## Cu2GeTe3 [Cm]
DFT (r2SCAN) results
lattice constant a: 7.316 Å
lattice constant b: 12.65 Å
lattice constant c: 4.294 Å
density: 6.013 g/cm³
mean distance to the nearest neighbour: 2.565 Å
mean distance from Ge to its 4 nearest neighbours: 2.664 Å
expt.: Cu2GeTe3 (diamond type): density 6.14 g/cm³ (experimental)

## Si<sub>6</sub>GeCSn<sub>4</sub> [C2], (001) plane strained biaxially by +1.2%
HISS results
energy relative to the unstrained cell: 3.055 meV/atom
mean in-plane stress, positive in tension: 1.821 GPa

## ZnBiI [Cmcm]
PET-OMat-S+D3(BJ) (machine-learned potential) results
lowest optical phonon at the zone centre (negative if imaginary): 21.42 cm⁻¹

## Lu<sub>2</sub>S<sub>2</sub>Te [Immm]
DFT-PBEsol results
bulk modulus: 51 GPa